Computed values

HSE06 predicts that AuCa2ClO2 (R-3m) (+1% biaxial strain in the (0001) plane) has a lattice constant a of 3.801 Å, a lattice constant c of 27.79 Å, a calculated density of 4.937 g/cm^3, a ⟨d_NN⟩ of 2.261 Å, a shortest bond length from Ca to its first coordination sphere of 2.265 Å and a longest center-to-vertex distance in the Ca coordination polyhedron of 2.265 Å.

PBEsol predicts that Sr4Al5Sn (Amm2) (on the lattice of Sr4Al5Ga) has a compression modulus of 42 GPa.

rev-vdW-DF2 gives BH5IN (Cmc2_1) a strong-absorption onset (α = 10 μm⁻¹) of 4.820 eV, a reflectance at 589 nm of 10.14 %, an index of refraction n for 589 nm light of 1.935, an absorption index k at 589 nm of 0.000, an index of refraction n for 193 nm light of 2.808 and an absorption index k at 193 nm of 1.446.

HSE06 gives Co6Hf2Sc3Ta (Cmmm) a density of states N(E) averaged over approximately E_F ± 0.4 eV of 0.334 states/eV per atom, a degree of spin polarisation around E_F of 53.64 % and a largest local magnetic moment (spin contribution) of 1.600 μ_B.